DFT results

optB88-vdW gives Ti4S6TeSe (Cm) (remark: doubtful: it includes the strain energy of another functional's geometry) an energy of mixing ΔE$_{mix}$ (reference states: Ti$_{2}$S$_{3}$Se and Ti$_{2}$S$_{3}$Te, both in space group Pm) of 2.797 meV/atom.